* ZrWMo intermetallic (Imma), (011) surface: DFT-PBEsol surface formation energy 3.10 J/m^2
* CuTe₂O₄I (Pca2₁): DFT-HSE06 theoretical VBM–CBM gap 2.39 eV
* barium magnesium silicide BaMgSi (P4/nmm): DFT-r2SCAN average vacancy-set energy 1.74 eV
* PtAg intermetallic (P6̄m2): DFT-r2SCAN volumetric mass density 15.66 g/cm^3, energy relative to competing phases 11 meV atom⁻¹, E_coh 4.35 eV per atom, DOS at the Fermi level 0.39 per eV per atom